Calculated properties

When Mn solute at the Σ7(321)[$\bar{1}$11] STGB of fcc Ir (substituting on the most open Ir site, one solute atom per 0.83 nm²) is calculated with r2SCAN (remark: this method missed its lab check), the segregation energy relative to a substitutional site in bulk Ir (negative = favorable segregation) is -0.05 eV.